When AuIr₂Sc₄ [R3̄m, no. 166] is calculated with MACE-MPA-0 (machine-learned potential), the VRH shear modulus G is 35.30 GPa, the Hill Young's modulus E_H is 95.68 GPa, the C11 is 157.8 GPa, the C12 is 99.17 GPa, the C13 is 84.68 GPa and the C33 is 143.4 GPa.